Simulation summary

BN in F-43m, #216, copper incorporated on the boron sublattice, charge 0, spin 1, about C2v symmetry, nucleus: B with 4 N at 1.53 to 1.57 Å, 2.65 Å from the atom with the most spin, mean of 4 alike | HSE | quadrupole coupling eQVzz/h of ¹¹B: -0.21 MHz | field-gradient asymmetry η: 0.10 | net spin on the atom (in its Voronoi cell): -0.004 electrons | net s spin on the atom (in its PAW sphere): -0.002 electrons | net p spin on the atom (in its PAW sphere): -0.007 electrons
quartz-type GeO2, (F_O + V_Ge) complex, in the q = -3 charge state | r²SCAN (remark: such values missed their lab check; an unsure alignment) | initial-state O 1s binding-energy shift from the perfect crystal (one atom 4.8 Å from the defect's centre, the highest in value of 3 sorts there): -1.08 eV | initial-state O 1s binding-energy shift from the perfect crystal (one atom 5.0 Å from the defect's centre): -1.96 eV | initial-state O 1s binding-energy shift from the perfect crystal (one atom 6.1 Å from the defect's centre): -2.20 eV